Calculated properties

compound & theory & quantum tunnelling correction factor at 100 °C from the Eckart model for the highest transition state & quantum tunnelling correction factor at 200 °C from the Eckart model for the highest transition state & quantum tunnelling correction factor at 300 °C from the Eckart model for the highest transition state & quantum tunnelling correction factor at 400 °C from the Eckart model for the highest transition state \\
\hline
gas-phase ligand exchange between Ga(CH3)3 and BBr3 to form Ga(CH3)2Br and BBr2CH3 & ωB97M-V//ωB97X-D3(BJ) & 1.1 & 1 & 1 & 1 \\
protolytic elimination of CH3OH from Si(NH2)(OCH3)3 + NH3 to form Si(NH2)2(OCH3)2 in the gas phase & ωB97M-V//ωB97X-D3(BJ) & 2.5 & 1.7 & 1.4 & 1.3 \\